Calculated properties

compound  space group  theory  shortest distance from Sn to another atom [Å]
SiSn  Cm  DFT-PBEsol  2.530